Crystal, Space group, Functional, Remark, Mixing energy relative to SnTe and PbTe in the Fm-3m structure [meV/atom]
Sn3PbTe4, #221, HSE06, doubtful: it includes the strain energy of another functional's geometry, 5.350